## gaseous [Bi(OH)3]2
PBE0-D3(BJ) results
smallest Bi-O interatomic distance, central atom to ligand: 2.034 Å
largest Bi-O separation between central Bi and a ligand O: 2.658 Å
intrinsic atomic orbital charge on the central Bi: 1.51 e
q(Bi) of the central atom from Bader analysis: 1.87 e
through-space distance between the two central atoms: 3.806 Å